{"compound": "Sr2CuO2IBr", "space_group": "I4mm", "method": "r2SCAN+U+rVV10", "shortest Cu–O distance [Å]": 2.00, "shortest Sr–O distance [Å]": 2.58, "shortest Cu–Br distance [Å]": 3.02, "shortest Sr–I distance [Å]": 3.33}